First-principles data

r²SCAN-D4//ωB97X-D3(BJ) gives the reaction NbOCl(g) + e⁻ → NbO⁺(g) + Cl⁻(g) + e⁻ (remark: not checked against measurements) a thermodynamic threshold (T = 0 K) of 8.42 eV.